DFT results

Within r²SCAN, Mg1 Rh3 Ti2 in P4/mmm is found to have a density of states within about 0.2 eV of the Fermi level of 0.693 states/eV per atom, a Drude plasma energy (mean over directions) of 3.501 eV, a Drude plasma energy (in the basal plane) of 4.037 eV, a Drude plasma energy (along c) of 2.040 eV, a resistivity times mean free path, ρλ (mean over directions) of 14.73 10⁻¹⁶ Ω m² and a resistivity times mean free path, ρλ (in the basal plane) of 10.99 10⁻¹⁶ Ω m².
Mg1 Rh1 Zn1 in Amm2 (+1% (100) biaxial strain) was studied in r²SCAN+rVV10, where its density of states within about 0.2 eV of the Fermi level equals 0.245 states/eV per atom.